Computed values

At the PBEsol level, Li2NaAs in Fm-3m, no. 225 shows a calculated Eg (direct) of 1.527 eV.